r²SCAN ΔSCF on r²SCAN+rVV10 geometries predicts that a C atom (bonded to 3 H and Al; C-Al 1.98 Å; one of 2 alike) of intact adsorbed AlMe3 on α-quartz SiO2(10-10) with 7.6 vicinal silanols per nm² (coverage 0.76 per nm²) (remark: its lab check passed, but had no case like this) has a binding energy Eb of the carbon 1s level with respect to the vacuum level of the surface without adsorbates (calibrated to one measured line) of 288.75 eV.
PBEsol ΔSCF on r²SCAN+rVV10 geometries gives a C atom (bonded to H, 2 C and Ni) of intact adsorbed NiCp2 on clean Mo(110) (surface concentration Γ = 0.89 nm⁻²) (remark: its lab check passed, but had no case like this; partly dissociated, with a bond stretched by over 18%; at best metastable, as a reacted form is lower) a C 1s core-level binding energy relative to EF (calibrated against one experimental peak) of 284.24 eV.
r²SCAN ΔSCF on r²SCAN+rVV10 geometries predicts that a C atom (bonded to 3 H and Si; one of 3 alike) of intact adsorbed SiMe3(NMe2) on bare 4H-SiC(11-20) (surface concentration Γ = 0.93 nm⁻²) (remark: its lab check passed, but had no case like this; at best metastable, as a reacted form is lower) has a binding energy Eb of the carbon 1s level with respect to the vacuum level of the surface without adsorbates (calibrated to one measured line) of 289.95 eV, a C 1s chemical shift referenced to the substrate's own C 1s line of 2.14 eV, a ΔBE_initial(C 1s) vs. substrate peak of 0.50 eV and a ΔBE_final(C 1s) vs. substrate peak of 1.64 eV.
PBEsol ΔSCF on r²SCAN+rVV10 geometries gives a C atom (bonded to 2 H, O and C; one of 5 alike) of intact adsorbed Ta(OEt)5 on hydroxylated (0001) surface of α-Al2O3 with a bridging OH density of 15.3 nm⁻² (surface concentration Γ = 0.73 nm⁻²) (remark: its lab check passed, but had no case like this) a binding energy Eb of the carbon 1s level with respect to the vacuum level of the surface without adsorbates (calibrated to one measured line) of 290.69 eV.
r²SCAN ΔSCF on r²SCAN+rVV10 geometries gives a C atom (bonded to 3 H and C) of intact adsorbed SiMe3(OEt) on monoclinic ZrO2(-111) hydroxylated to 4.5 bridged OH groups/nm² (surface concentration Γ = 0.75 nm⁻²) (remark: its lab check passed, but had no case like this; a bond of the surface opens) a binding energy Eb of the carbon 1s level with respect to the vacuum level of the surface without adsorbates (calibrated to one measured line) of 290.27 eV.
r²SCAN ΔSCF on r²SCAN+rVV10 geometries predicts that a C atom (bonded to H and 2 C, and to N of the surface) of intact adsorbed Ru(EtCp)2 on β-Si3N4 (0001) surface without adsorbates (surface concentration Γ = 0.67 nm⁻²) (remark: its lab check passed, but had no case like this; the surface is metastable, as it has a lower form; partly dissociated, with a bond stretched by over 18%) has a binding energy Eb of the carbon 1s level with respect to the vacuum level of the surface without adsorbates (calibrated to one measured line) of 291.26 eV.
RPBE ΔSCF on r²SCAN+rVV10 geometries gives a C atom (bonded to H, 2 C and Mo; C-C 1.45 to 1.48 Å, C-Mo 2.27 Å) of intact adsorbed Mo(C6H6)2 on bare W(110) (coverage 0.88 per nm²) (remark: its lab check passed, but had no case like this; partly dissociated, with a bond stretched by over 18%) a C 1s core-level binding energy relative to EF (calibrated against one experimental peak) of 283.72 eV.
PBEsol ΔSCF on r²SCAN+rVV10 geometries predicts that a C atom (bonded to 3 C and Pt) of intact adsorbed Pt(MeCp)Me3 on clean m-HfO2(-111) (surface concentration Γ = 0.76 nm⁻²) (remark: its lab check passed, but had no case like this) has a binding energy Eb of the carbon 1s level with respect to the vacuum level of the surface without adsorbates (calibrated to one measured line) of 290.59 eV.